Simulation summary

According to r2SCAN+rVV10, the reaction Mg (adatom) + Ga (top layer) → Mg (top layer) + Ga (adatom) (incorporation of an adatom) on clean (110) face of GaAs (A = 1.35 nm² per surface cell) has a Bader charge of Mg as an adatom of 1.39 e and a top-layer Mg Bader charge of 1.56 e.